Simulation summary

Formula; Symmetry; Theory; Zr-4d N(EF) per eV per Zr atom; Tc-4d N(EF) per eV per Tc atom; Au-5d N(EF) per eV per Au atom
tetragonal Zr3Tc2Au; P4/mmm, tetragonal; DFT (r2SCAN); 0.70; 0.40; 0.21